Calculated properties

## monoclinic ZrO2 (P21/c), F on O's site next to Y on Zr's site, charge -1, spin 1/2, on the O site with 3 Zr at a mean 2.09 Å, about C1 symmetry, nucleus: Zr with 7 O at 2.06 to 2.25 Å, 3.4 Å from the atom with the most spin
PBEsol on HSE06 geometries results
remark: not checked against measurements
quadrupole coupling eQVzz/h of ⁹¹Zr: -26.6 MHz

## ordered Hf0.5Zr0.5O2 (No. 7), Mn_Hf center, polar orthorhombic phase, Hf and Zr in alternate (001) planes, charge 0, spin 3/2, about C1 symmetry, nucleus: Zr with 7 O at 2.03 to 2.31 Å, 3.38 Å from the atom with the most spin
HSE06 results
remark: not checked against measurements
quadrupole coupling eQVzz/h of ⁹¹Zr: -26.6 MHz
field-gradient asymmetry η: 0.77